With mBEEF, we obtain for a (10-10) slab of NiAs-type NbS in P63/mmc (14.1 Å film) a work function φ of 4.2 eV. Calculations on the neutral Si vacancy in LaCu6Si2 in P4/mmm (36-atom cell, from the pure elements) with DFT-HSE06 (remark: doubtful: it includes the strain energy of another functional's geometry) yield a defect formation energy of 2.0 eV. With PBEsol+DMFT, we obtain for a (110) slab of VWFe2 in P4/mmm (7.8 Å film) a maximum long-time d-shell magnetic moment in the paramagnetic phase of 0.456 μ_B, a highest instantaneous on-site magnetic moment of the d electrons of 1.972 μ_B and a quasiparticle mass enhancement of 1.447. With DFT-HSE06, we obtain for a (11-20) slab of KGdS2 in R-3m (4.0 Å film) a total magnetic moment per atom of 1.8 μB/atom. With PET-OMat-S (machine-learned potential), we obtain for Li9Mg2CoO3 in P-3m1 a mean atomic volume of 13 Å³ per atom. Calculations on a (010) slab of Ir6Zn5Ge in Cmmm (19.1 Å film) with DFT-r2SCAN yield a work function φ of 5.0 eV. Calculations on neutral antisite As on the Sb sublattice (site 2 of 5) in Al7As2Sb5 in P1 (42-atom cell) with DFT-HSE06 yield a calculated widest band gap in the vicinity of the Fermi level of 1.051 eV and a calculated HOMO-LUMO energy gap ΔE_HL of 1.051 eV. Calculations on I substituting for Te in CsAuCdTe2 in C2/m (1 in 12) with DFT-PBEsol yield a unit-cell parameter a of 6.932 Å, a unit cell dimension b of 14.56 Å, a c-axis length of 7.055 Å, a mean dopant–neighbour distance over the 3 closest atoms of 2.957 Å and a ΔV_atom/V_atom of 0.828 %. Calculations on Hf substituting for Sn in cubic BaSnO3 in Pm-3m (1 in 8) with DFT (LDA) (remark: doubtful: it includes the strain energy of another functional's geometry) yield a substitution energy of -6.7 eV. Calculations on a (100) film of Hf5In2 (about 13 Å thick ({211} on the underlying cubic axes)) with DFT-HSE06 yield a DOS within ~0.2 eV of E_F of 0.780 states/eV per atom. Calculations on Re substituting for Mo (site 3 of 4) in WMo4S8Se2 in Cm (1 in 12) with r²SCAN+D3(BJ) (remark: doubtful) yield a net spin magnetic moment per cell of 0.433 μ_B and a largest local magnetic moment (spin contribution) of 0.169 μ_B. With HSE06+D3(BJ), we obtain for a Mg dopant on an In site (site 2 of 2) in In3Te4 in R-3m (1 in 12) (remark: doubtful) a DOS within ~0.4 eV of E_F of 0.178 states/eV per atom. With DFT-r2SCAN, we obtain for a (11-20) slab of Ta4C2N in R-3m (6.2 Å film) a γ_surf of 3.3 J m⁻². Experiment gives undoped Li2CoSnS4 (monoclinic, Pc) a band gap of 2.42 eV. Calculations on a Na dopant on a Li site (site 2 of 2) in wurtz-kesterite Li2CoSnS4 (1 in 8) with HSE12s yield a calculated widest band gap in the vicinity of the Fermi level of 3.429 eV, a calculated HOMO-LUMO energy gap ΔE_HL of 3.429 eV, a net spin magnetic moment per cell of 12 μ_B and a largest local magnetic moment (spin contribution) of 2.707 μ_B. With DFT-r2SCAN, we obtain for substitutional Nb in fcc Ni (1 in 27) a substitution energy of -0.4 eV. With DFT-PBEsol, we obtain for a (11-20) slab of BaPt3 in R-3m (4.5 Å film) a DOS within ~0.2 eV of E_F of 0.645 states/eV per atom.